- a-SiO₂ with a surface OH coverage of 4.1 per nm², H2 adsorbed on a full inhibitor layer of trimethoxy(phenyl)silane (bound by SiPh(OMe)3 + H* → SiC8H11O2* + CH4O; 2.1 per nm²), 10 Pa gas pressure, 1.45 nm² cell: transition-state theory on HSE06-D3(BJ)//r²SCAN+rVV10 (remark: r2SCAN+rVV10 missed its lab check on layers' densities and losses; one patch of a glass that a learned potential made; the slab has a lower form) base-10 logarithm of the equilibrium fractional coverage of the intact adsorbate at 250 °C, without reactions -7.0
- reaction [Cu(NH₃)(H₂O)₂]⁺ ⇌ [Cu(NH₃)(OH)] + H₂O + H⁺ in aqueous solution: ωB97M-V/SMD//B3LYP-D4 with 12 explicit outer waters (remark: this method missed its lab check; the method's mean absolute error on like measurements is 1.6 log units) −log₁₀ K_a (T = 25 °C) 6.7, standard-state reaction Gibbs free energy (25 °C) 38.5 kJ mol⁻¹
- rutile SnO2 (space group P42/mnm), Mg on Sn's site, charge +1, spin 3/2, about Cs symmetry, nucleus: Sn with 6 O at 2.00 to 2.18 Å, 2.18 Å from the atom with the most spin, mean of 2 alike: DD-PBE0 on HSE06 geometries (remark: a lower, rearranged state exists; the ground state is unsure; the isotropic part lacks core polarization) Fermi contact term of the ¹¹⁹Sn hyperfine interaction 40.1 MHz, anisotropic ¹¹⁹Sn hyperfine coupling constant b (A∥ = a + 2b) 1.99 MHz
- the reaction MoOCl4* → MoOCl3* + Cl* on Mo(110) precovered with 10.7 NH per nm², 1.12 nm² cell: RPBE//rev-vdW-DF2 (remark: the layer rearranges into a higher form than its reference, and a lower one may exist) reaction barrier measured from the adsorbed reactant 0.39 eV, saddle-point energy with respect to the gaseous reactant -0.76 eV